Formula  Space group  Functional  Remark  Formation energy referenced to the C2/m phases of TaMn2S6 and TaCr2S6 [meV/atom]
TaMnCrS6  Cm  HSE  doubtful: it includes the strain energy of another functional's geometry  -69.68